First-principles data

crystal & system & method & remark & Ga 2p BE shift vs. mean Ga BE of the defect-free film [eV] \\
\hline
amorphous InGaZnO4 of low density (5.24 g/cm³) & Ga atom (neighbours O at 1.83, 1.85 and 1.94 Å; H at 1.59 Å; nearest metal Ga at 3.02 Å; 1.59 Å from the defect) at an O vacancy holding one H (charge +1; as H on metal; the missing O was bonded to 2 Ga and 1 Zn; nearest metals Ga at 1.8 Å, Zn at 2.0 Å, Ga at 2.7 Å, Zn at 3.1 Å and Zn at 3.6 Å) & HSE06 ΔSCF on r²SCAN geometries & not checked against measurements; a learned potential made the glass; without the cell's charged background, about 0.2 eV higher per unit of positive charge & 0.28 \\